Simulation summary

We ran r2SCAN meta-GGA on tetragonal CuAuSn (I4/mmm) (+4.5% uniaxial strain along [110], other dimensions held) and found that its lowest ω$_{opt}$(Γ) (< 0 if imaginary) is -27.50 cm^-1. We ran r2SCAN meta-GGA on tetragonal Ta$_2$Nb (I4/mmm) and found that its lowest ω$_{opt}$(Γ) (< 0 if imaginary) is 132.2 cm^-1. When orthorhombic Mg$_3$Se$_2$Te (Imm2) is calculated with DFT (PBEsol), the lowest ω$_{opt}$(Γ) (< 0 if imaginary) is 55.84 cm^-1. When HfZrSe2Te2 (P-3m1) (+1% biaxial strain in the (0001) plane) is calculated with rVV10, the lowest ω$_{opt}$(Γ) (< 0 if imaginary) is 21.92 cm^-1. We ran r2SCAN meta-GGA on RbAlC2O6 (R-3) and found that its lowest ω$_{opt}$(Γ) (< 0 if imaginary) is 90.41 cm^-1, its mean electronic dielectric constant ε$_∞$ is 2.468, its directionally averaged long-wavelength refractive index is 1.571 and its Δn (n$_e$ − n$_o$) is -0.153. We ran DFT (PBEsol) on orthorhombic BAl$_4$As$_4$Sb (Imm2) and found that its lowest ω$_{opt}$(Γ) (< 0 if imaginary) is 48.25 cm^-1, its orientation-averaged phonon thermal conductivity at 300 K is 14.62 W m-1 K-1 and its directionally averaged lattice thermal conductivity at 300 K without isotope scattering is 14.70 W m-1 K-1. We ran DFT (PBEsol) on tetragonal BaCa$_3$Se$_4$ (P4/mmm) (at 4 GPa) and found that its lowest ω$_{opt}$(Γ) (< 0 if imaginary) is 43.70 cm^-1, its mean electronic dielectric constant ε$_∞$ is 6.032, its directionally averaged long-wavelength refractive index is 2.456 and its Δn (n$_e$ − n$_o$) is 0.004. We ran WC on RbMgCl3 (Pm-3m) (+1% biaxial strain in the (110) plane, other dimensions held) and found that its lowest ω$_{opt}$(Γ) (< 0 if imaginary) is 62.43 cm^-1. When tetragonal CoNi$_2$ (I4/mmm) (-0.5% biaxial strain in the (001) plane) is calculated with SevenNet-0 (machine-learned potential), the lowest ω$_{opt}$(Γ) (< 0 if imaginary) is 161.8 cm^-1. We ran PET-MAD-S 1.6 (machine-learned potential) on triclinic Ag$_2$ZnSnS$_3$Se (P1) and found that its lowest ω$_{opt}$(Γ) (< 0 if imaginary) is 22.96 cm^-1. When orthorhombic bromosilane (Cmc2$_1$) (at 2 GPa) is calculated with rVV10, the lowest ω$_{opt}$(Γ) (< 0 if imaginary) is 52.08 cm^-1. We ran DFT (PBEsol) on trigonal NiCuP$_2$ (P$\bar{3}$m1) and found that its lowest ω$_{opt}$(Γ) (< 0 if imaginary) is 89.10 cm^-1. We ran optB88-vdW on cubic Ba$_2$RuTlO$_6$ (Fm$\bar{3}$m) (remark: not the ground state) and found that its lowest ω$_{opt}$(Γ) (< 0 if imaginary) is -141.2 cm^-1. We ran r2SCAN meta-GGA on trigonal Ga$_4$NP$_2$Sb (P3m1) (+2% uniaxial strain along [1-100]) and found that its lowest ω$_{opt}$(Γ) (< 0 if imaginary) is 47.13 cm^-1. We ran r2SCAN meta-GGA on hexagonal calcium nitride chloride (P6$_3$/mmc) and found that its lowest ω$_{opt}$(Γ) (< 0 if imaginary) is 66.93 cm^-1, its orientation-averaged phonon thermal conductivity at 300 K is 7.479 W m-1 K-1, its κ$_L$ perpendicular to c at 300 K is 9.234 W m-1 K-1, its phonon thermal conductivity along the c-axis at 300 K is 3.970 W m-1 K-1 and its directionally averaged lattice thermal conductivity at 300 K without isotope scattering is 7.803 W m-1 K-1. When Ta5V (P4/mmm) (+3% uniaxial strain along [110]) is calculated with PET-OMat-S (machine-learned potential), the lowest ω$_{opt}$(Γ) (< 0 if imaginary) is 45.41 cm^-1.